{"formula": "ZnSnO3 glass", "case": "reaction Sn-O + H2O → Sn-OH + H-O of one molecule with one Sn-O bond, at one 2.15 Å bond picked for a low transition state, with the attacked Sn bonded to 6 O, and the leaving O to 2 Sn and 1 Zn at angles of 102° and 103° to the bond, before the molecule comes", "xc": "r²SCAN+rVV10", "remark": "a learned potential made the glass", "partial charge of the attacked tin from Bader analysis [e]": 2.49, "leaving O Bader charge [e]": -1.27}
{"formula": "amorphous SnO2", "case": "reaction Sn-O + CH3OH → Sn-OCH3 + H-O of one molecule with one Sn-O bond, at one 2.28 Å bond picked as typical, with the attacked Sn bonded to 6 O, and the leaving O to 3 Sn at angles of 100° and 136° to the bond, before the molecule comes", "xc": "r²SCAN+rVV10", "remark": "a learned potential made the glass", "partial charge of the attacked tin from Bader analysis [e]": 2.54, "leaving O Bader charge [e]": -1.29}